r2SCAN on r2SCAN+rVV10 geometries gives a Zn atom (in C2H5Zn; bonded to C, and to 2 Cl of the surface) of reacted ZnEt2 (split into C2H5ClZn (with Cl from the slab, on Cl) and C2H5 (on Ge)) on Si₀.₅Ge₀.₅(100)-(2×1):Cl with one Cl per dimer atom (0.82 nm⁻² coverage) (remark: one random arrangement of the alloy; other products may be lower) a Zn Bader charge (ground state) of 0.92 e, a Bader charge of Zn with the core hole (hole charge included) of 1.44 e and an extra electrons in the adsorbate's Bader volumes with the core hole relative to the ground state (overestimate of charge transfer) of 0.28.
DFT-r2SCAN gives a nearest-neighbor Liᵢ–Cu_Zn pair in wurtzite ZnO (charge 0, atom: Zn with 4 O at 1.93 to 2.06 Å and 1 Cu at 2.42 Å, 2.4 Å from the defect) a net Bader charge on Zn in the ground state of 1.23 e and a Bader charge difference Δq of Zn (defective minus pristine crystal) of -0.04 e.
DFT-r2SCAN predicts that a nearest-neighbor Zn_Ga–N_O pair in monoclinic Ga₂O₃ (charge 0, on the O site with 3 Ga at 1.84 to 1.94 Å and the Ga site with 4 O at 1.84 to 1.87 Å, atom: Zn with 3 O at 1.90 to 1.97 Å and 1 N at 2.00 Å, part of the defect) has a net Bader charge on Zn in the ground state of 1.27 e.
DFT-r2SCAN gives a single interstitial Zn atom in a-Zn₂SiO₄ (+2 charge state, average over supercells) (remark: a learned potential made the glass) a Bader charge of zinc (Zn) at the saddle point of the diffusion hop of 1.37 e, a total magnetisation at the diffusion saddle point of 0.0 μB, a first-neighbor distance of Zn at the saddle point for migration of 1.91 Å and a strain energy of the glass at the transition state of migration of 3.92 eV.
DFT-r2SCAN predicts that an extra Zn atom in amorphous SrTiO3 (charge +2, mean over cells) (remark: a learned potential made the glass) has a Bader charge of zinc (Zn) at the saddle point of the diffusion hop of 1.28 e, a total magnetisation at the diffusion saddle point of 0.0 μB, a first-neighbor distance of Zn at the saddle point for migration of 1.88 Å and a strain energy of the glass at the transition state of migration of 4.00 eV.
DFT-r2SCAN gives Zn migration by the interstitial mechanism in Ta [Im-3m] a Bader charge on Zn at the saddle point of -0.96 e, a magnetic moment of Zn at the transition state of 0 μB, a relaxation volume at the saddle point of 21.1 Å³ and a minimum Zn-Ta distance at the transition state of 2.31 Å.
DFT-r2SCAN predicts that the Znᵢ defect in orthorhombic ZrSi₂ [Cmcm] has a Bader charge on Zn of -0.40 e, a local magnetic moment on Zn of 0 μB, a relaxation volume ΔV_rel of 15.4 Å³, a shortest Zn-Si interatomic distance of 2.31 Å and a shortest Zn-Zr interatomic distance of 2.90 Å.
DFT-r2SCAN predicts that a single interstitial Zn atom in a-Cu₅₀Ta₅₀ (starting positions at the largest voids, after relaxation, mean over sites) (remark: a learned potential made the glass) has an electrons lost by Zn at its resting site (Bader analysis) of -0.20 e, a QTAIM atomic volume of Zn at the equilibrium position of 13.1 Å³, a Zn magmom, relaxed site of 0 μB and a nearest-neighbour distance from Zn at its equilibrium position of 2.34 Å.